DFT results

With ωB97M-V/SMD//B3LYP-D4, we obtain for the aqueous cleavage of the Ge-Ge bond of GeHF2-GeH3 (a cluster model of germanium) by HF2⁻ (3 further explicit waters, etchant at 1 mol/L, associative path) (remark: this method missed its lab check) a Gibbs free energy of the product complex relative to the separated reactants at 25 °C of -3.8 kJ mol⁻¹.
With PBE0-D3(BJ)/SMD//B3LYP-D4, we obtain for aqueous-phase NH$_3$ attack cleaving the B–O linkage of a B(OH)$_2$-OSi(OH)$_3$ cluster representing borosilicate glass (3 additional explicit water molecules, 1 M etchant, associative mechanism) (remark: this method missed its lab check) a Gibbs free energy of the product complex relative to the separated reactants at 25 °C of 10.7 kJ mol⁻¹.
With ωB97M-V/C-PCM//B3LYP-D4, we obtain for the aqueous cleavage of the Si-C bond of SiF3-CH3 (a cluster model of a low-k organosilicate) by F⁻ with NH4⁺ (3 further explicit waters, etchant at 1 mol/L, its parts already together, associative path) (remark: this method missed its lab check) a Gibbs free energy of the product complex relative to the separated reactants at 25 °C of -108.6 kJ mol⁻¹.
Calculations on the Si-O bond-breaking step in the wet etch of Si(OH)$_3$-OSn(OH)$_3$ (cluster model of Sn silicate) by aqueous F⁻ (3 additional explicit water molecules, 1 M etchant, associative mechanism) with r²SCAN-D4/SMD//B3LYP-D4 (remark: this method missed its lab check; includes the metal's uptake of water; the metal may hold too few waters; forms with a further bridge, which can be much lower, were left out) yield a Gibbs free energy of the product complex relative to the separated reactants at 25 °C of -58.1 kJ mol⁻¹.
Calculations on the aqueous cleavage of the Si-O bond of Si(OH)3-OB(OH)2 (a cluster model of borosilicate glass) by HF2⁻ (3 further explicit waters, etchant at 1 mol/L, associative path) with ωB97M-V/C-PCM//B3LYP-D4 (remark: this method missed its lab check) yield a Gibbs free energy of the product complex relative to the separated reactants at 25 °C of -8.9 kJ mol⁻¹.
Calculations on Si–Si bond rupture in aqueous medium with OH⁻ as the etching species (silicon represented by the cluster SiH$_2$(OH)–SiF$_3$) (3 additional explicit water molecules, 1 M etchant, associative mechanism) with ωB97M-V/C-PCM//B3LYP-D4 (remark: this method missed its lab check) yield a Gibbs free energy of the product complex relative to the separated reactants at 25 °C of -115.0 kJ mol⁻¹.
Calculations on the aqueous cleavage of the Ga-Sb bond of Ga(OH)2(H2O)-SbH2 (a cluster model of GaSb) by HCl (3 further explicit waters, etchant at 1 mol/L, its parts already together, a path on which the metal first binds the new group) with LC-ωPBE-D3(BJ)/SMD//B3LYP-D4 (remark: this method missed its lab check; includes the metal's uptake of water; the metal may hold too few waters) yield a Gibbs free energy of the product complex relative to the separated reactants at 25 °C of -34.9 kJ mol⁻¹.
Calculations on hydrolysis of the Si–C bond in the SiCN cluster model Si(NH$_2$)$_3$-CH$_2$SiH$_3$ by H2O in aqueous solution (microsolvated by 3 additional waters, in pure water, associative channel) with r²SCAN-D4/SMD//B3LYP-D4 (remark: this method missed its lab check) yield a Gibbs free energy of the product complex relative to the separated reactants at 25 °C of -111.4 kJ mol⁻¹.
With PBE0-D3(BJ)/SMD//B3LYP-D4, we obtain for Si-O bond breaking by HF$_2$⁻ (aqueous, SiO_xN_y cluster model Si(NH$_2$)$_3$-OSiH$_3$) (3 additional explicit water molecules, 1 M etchant, associative mechanism) (remark: this method missed its lab check) a Gibbs free energy of the product complex relative to the separated reactants at 25 °C of -9.5 kJ mol⁻¹.
Calculations on the Si-N cleavage reaction in silicon nitride wet etching by aqueous H$_2$PO$_4$⁻ (model cluster Si(NH$_2$)$_3$-N(SiH$_3$)$_2$) (3 additional explicit water molecules, 1 M etchant, associative mechanism) with ωB97M-V/C-PCM//B3LYP-D4 (remark: this method missed its lab check) yield a Gibbs free energy of the product complex relative to the separated reactants at 25 °C of -50.4 kJ mol⁻¹.
Calculations on the aqueous cleavage of the Al-Sb bond of Al(OH)2(H2O)-SbH2 (a cluster model of AlSb) by HF (3 further explicit waters, etchant at 1 mol/L, a path on which the metal first binds the new group) with ωB97M-V/C-PCM//B3LYP-D4 (remark: this method missed its lab check; includes the metal's uptake of water; the metal may hold too few waters) yield a Gibbs free energy of the product complex relative to the separated reactants at 25 °C of -108.9 kJ mol⁻¹.
Calculations on Si–Si bond rupture in aqueous medium with OH⁻ as the etching species (silicon represented by the cluster SiF$_3$–SiH$_3$) (3 additional explicit water molecules, 1 M etchant, associative mechanism) with ωB97M-V/SMD//B3LYP-D4 (remark: this method missed its lab check) yield a Gibbs free energy of the product complex relative to the separated reactants at 25 °C of -185.9 kJ mol⁻¹.